First-principles data

Calculations on B4 Zn0.67Mg0.33O with 2.08% S occupancy of the anion site (zero stress, single Zn32Mg16O47S SQS, homogeneous polarization switching via the nonpolar h-BN-like phase) with DFT-LDA (remark: not checked against measurements) yield an energy barrier for polarization reversal of 67.9 meV per formula unit, an energy of the switched state relative to the initial state, with the dopant sites unchanged of 8.5 meV per formula unit and a c-axis spontaneous polarization, half the polarization change on switching of 83.5 μC cm⁻².
Calculations on wurtzite-type ZnO containing Ga at 12.5% of cation sites and charge-balancing cation vacancies at 6.25% of cation sites (zero stress, single Zn39Ga6O48 SQS, homogeneous polarization switching via the nonpolar h-BN-like phase) with HSE06 on r2SCAN+rVV10 geometries (remark: not checked against measurements) yield an energy barrier for polarization reversal of 86.6 meV per formula unit.
With r²SCAN, we obtain for cation-codoped polar orthorhombic ZrO2 containing La (6.25% of cation sites) and Ta (6.25% of cation sites) ((001) film biaxially strained by 0%, one Zr28La2Ta2O64 SQS, P reversal in 32 f.u., lowest path found, path unconstrained) (remark: not checked against measurements) an energy barrier for polarization reversal of 17.7 meV per formula unit.
With DFT-LDA, we obtain for Cd-doped wurtzite ZnO with Cd on 8.33% of cation sites (+3% biaxially strained (0001) film, disorder represented by a single Zn44Cd4O48 SQS, concerted polarization flip through the flat-layered hexagonal structure) (remark: not checked against measurements) an energy barrier for polarization reversal of 120.9 meV per formula unit, an energy of the switched state relative to the initial state, with the dopant sites unchanged of 0.0 meV per formula unit and a c-axis spontaneous polarization, half the polarization change on switching of 72.5 μC cm⁻².
With DFT-LDA, we obtain for wurtzite ZnO with 8.33% Na and 8.33% Ga on the cation sublattice (zero pressure, single Zn40Na4Ga4O48 SQS realization, lowest switching path found with all atoms free to move independently, 48 f.u.) (remark: not checked against measurements) an energy barrier for polarization reversal of 53.7 meV per formula unit.
With r2SCAN+rVV10, we obtain for wurtzite Al0.75Sc0.25N with 4.17% Zn and 4.17% Zr on the cation sublattice (zero stress, single Al32Sc12Zr2Zn2N48 SQS, homogeneous polarization switching via the nonpolar h-BN-like phase) (remark: not checked against measurements) an energy barrier for polarization reversal of 101.1 meV per formula unit, an energy of the switched state relative to the initial state, with the dopant sites unchanged of 11.0 meV per formula unit and a c-axis spontaneous polarization, half the polarization change on switching of 112.8 μC cm⁻².
Calculations on polar orthorhombic (Pca21) ZrO2 with C on 1.56% of the anion sites and compensating vacancies on 1.56% of the O sites (no applied stress, Zr32CO62 supercell, polarization reversed uniformly by way of the tetragonal phase) with r²SCAN (remark: not checked against measurements) yield an energy barrier for polarization reversal of 17.7 meV per formula unit, an energy of the switched state relative to the initial state, with the dopant sites unchanged of -0.1 meV per formula unit and a c-axis spontaneous polarization, half the polarization change on switching of 44.5 μC cm⁻².
Calculations on polar orthorhombic (Pca21) Hf0.5Zr0.5O2 with Sn on 6.25% of the cation sites (biaxially strained (+2%) (001) film, single Hf15Zr15Sn2O64 SQS, coherent polarization reversal by exchange of the polar and nonpolar spacer layers) with DFT-LDA (remark: not checked against measurements) yield an energy barrier for polarization reversal of 18.7 meV per formula unit, an energy of the switched state relative to the initial state, with the dopant sites unchanged of 0.0 meV per formula unit and a c-axis spontaneous polarization, half the polarization change on switching of 47.7 μC cm⁻².
Calculations on Sr-doped polar orthorhombic Hf0.25Zr0.75O2 (Pca2₁) with Sr on 3.12% of cation sites and charge-compensating vacancies on 1.56% of O sites (σ = 0, one Zr24Hf7SrO63 SQS supercell, coherent polarization reversal with polar/spacer layer exchange) with r²SCAN (remark: not checked against measurements) yield an energy barrier for polarization reversal of 49.2 meV per formula unit, an energy of the switched state relative to the initial state, with the dopant sites unchanged of 18.3 meV per formula unit and a c-axis spontaneous polarization, half the polarization change on switching of 46.9 μC cm⁻².
Calculations on wurtzite ZnO with S on 2.08% of the anion sites (stress-free, Zn48O47S cell, lowest unconstrained path found for polarization reversal in 48 formula units) with HSE06 on r2SCAN+rVV10 geometries (remark: not checked against measurements) yield an energy barrier for polarization reversal of 50.9 meV per formula unit.
Calculations on polar orthorhombic (Pca21) ZrO2 with Ce on 12.5% of the cation sites ((001) film at 0% biaxial strain, one quasi-random Zr28Ce4O64 cell, uniform polarization reversal through the tetragonal structure) with DFT-LDA (remark: not checked against measurements) yield an energy barrier for polarization reversal of 19.5 meV per formula unit, an energy of the switched state relative to the initial state, with the dopant sites unchanged of 3.3 meV per formula unit and a c-axis spontaneous polarization, half the polarization change on switching of 49.1 μC cm⁻².
With r²SCAN, we obtain for wurtzite GaN with 8.33% Ca and 8.33% Ti on the cation sublattice (-2% biaxially strained (0001) film, disorder represented by a single Ga40Ca4Ti4N48 SQS, concerted polarization flip through the flat-layered hexagonal structure) (remark: not checked against measurements) an energy barrier for polarization reversal of 555.3 meV per formula unit, an energy of the switched state relative to the initial state, with the dopant sites unchanged of 7.5 meV per formula unit and a c-axis spontaneous polarization, half the polarization change on switching of 135.4 μC cm⁻².
Calculations on Hf0.5Zr0.5O2 (polar orthorhombic, No. 29) doped with Gd on 12.5% of cation sites and F on 6.25% of anion sites (0 GPa, one Hf14Zr14Gd4O60F4 quasirandom supercell, spatially uniform +P to −P switching, tetragonal pathway) with r2SCAN+rVV10 (remark: not checked against measurements; the tetragonal structure is distorted) yield an energy barrier for polarization reversal of 57.0 meV per formula unit, an energy of the switched state relative to the initial state, with the dopant sites unchanged of 15.6 meV per formula unit and a c-axis spontaneous polarization, half the polarization change on switching of 47.0 μC cm⁻².
Calculations on Cr-doped polar orthorhombic Hf0.5Zr0.5O2 (Pca2₁) with Cr on 18.8% of cation sites and charge-compensating vacancies on 4.69% of O sites (σ = 0, Hf13Zr13Cr6O61 SQS (one configuration), homogeneous P reversal through Pbcm, O anions traversing the metal planes) with r²SCAN (remark: not checked against measurements; an electronic state is unsure) yield an energy barrier for polarization reversal of 198.8 meV per formula unit, an energy of the switched state relative to the initial state, with the dopant sites unchanged of 24.6 meV per formula unit and a c-axis spontaneous polarization, half the polarization change on switching of 81.7 μC cm⁻².
With r²SCAN, we obtain for Y-doped wurtzite AlN with Y on 8.33% of cation sites, filling adjacent (0001) planes one after another (zero stress, Al44Y4N48 supercell, lowest-energy unconstrained polarization switching path found for 48 formula units) (remark: not checked against measurements) an energy barrier for polarization reversal of 79.6 meV per formula unit.
With HSE06 on r2SCAN+rVV10 geometries, we obtain for polar orthorhombic (Pca21) Hf0.5Zr0.5O2 with Ti on 12.5% of the cation sites (-2% biaxially strained (001) film, disorder represented by a single Hf14Zr14Ti4O64 SQS, concerted polarization flip via Pbcm as the oxygens pass between cations from one side of their plane to the other) (remark: not checked against measurements) an energy barrier for polarization reversal of 122.2 meV per formula unit.